Mo(110) with one threefold-site O atom per two top-layer Mo atoms (2×1 periodicity), surface Mo atom (bonded to O, H and 10 Mo, and to O of the adsorbate; 1.2 Å below the adsorbate-free surface's top heavy atom) beside the adsorbed product of the step H2O → OH* + H* (H2O dissociates at a bond to H), at a coverage of 0.89/nm² | r2SCAN on r2SCAN+rVV10 geometries (remark: the product may have lower forms) | net Bader charge of the molybdenum atom in the ground state: 0.71 e | Bader charge of Mo with the core hole (hole charge included): 0.26 e